Calculated properties

Task: estimate the DFT-r2SCAN result for Pb3STeSe (C2/m) (remark: doubtful).
Answer: directional harmonic mean hole mass ⟨1/m<sub>h</sub>*⟩⁻¹ 0.145 m_0

Q: What does PET-OMAD-S (machine-learned potential) give for MgCdZnHgTe4 (Pmm2) (remark: without LO-TO splitting)?
A: The highest phonon wavenumber at q = 0 (without LO–TO splitting) is 269 1/cm.